hybrid DFT (HSE06) gives a vacancy of O in cubic Y2O3 [Ia-3] (charge -1, spin 1/2, about C1 symmetry, nucleus: Y with 5 O at 2.25 to 2.37 Å, with the most spin) (remark: hardly checked against measurements for such a metal; the orbital term is left out, and may be large; the isotropic part lacks core polarization) a smallest-magnitude principal value of the ⁸⁹Y hyperfine tensor of -19.4 MHz, a ⁸⁹Y HFC principal value (middle in magnitude) of -26.8 MHz and a ⁸⁹Y principal hyperfine coupling constant (largest in magnitude) of -34.5 MHz.